{"compound": "V2C on Ge(001)", "method": "r2SCAN with HSE06 band edges", "remark": "this method failed its lab check", "Schottky barrier height for electrons [eV]": 0.59, "Schottky barrier height for holes [eV]": 0.06}